Computed values

crystal  space group  theory  remark  mixing enthalpy with respect to I4/mmm Sc4AsS3 and I4/mmm Al4AsS3 [meV per atom]
ScAl3AsS3  Immm, no. 71  optB86b-vdW  doubtful: it includes the strain energy of another functional's geometry  88.70